{"compound": "clean Si(111)-(2×2) adatom–rest-atom surface", "system": "surface Si atom (bonded to 4 Si; 1.1 Å below the adsorbate-free surface's top heavy atom; one of 2 alike) beside reacted AlMe2Cl (split into CH3AlCl (on Si) and CH3 (on Si)), surface coverage 0.65 nm⁻²", "method": "HSE06 ΔSCF on r2SCAN+rVV10 geometries", "remark": "its lab check passed, but had no case like this; the real surface's full reconstruction is left out; other products may be lower", "Si 2p3/2 core ionization energy (relative to the vacuum level of the surface with no adsorbate, calibrated using one experimental peak) [eV]": 104.17, "Si 2p3/2 relative binding energy (substrate line set to zero) [eV]": 0.06}
{"compound": "hydroxylated monoclinic HfO₂(1̄11) surface (2.3 terminal OH/nm², 2.3 bridging OH/nm²)", "system": "Si atom (bonded to 2 C and Cl, and to O of the surface) of intact adsorbed SiMe2Cl2, surface coverage 0.76 nm⁻²", "method": "PBEsol ΔSCF on r2SCAN+rVV10 geometries", "remark": "its lab check passed, but had no case like this; partly dissociated, with a bond stretched by over 18%; at best metastable, as a reacted form is lower", "Si 2p3/2 core ionization energy (relative to the vacuum level of the surface with no adsorbate, calibrated using one experimental peak) [eV]": 107.04}